First-principles data

Compound; Symmetry; Theory; Calculated bandgap energy [eV]
Cs10Ag5MnTa4Te20; C2/c; HSE; 0.71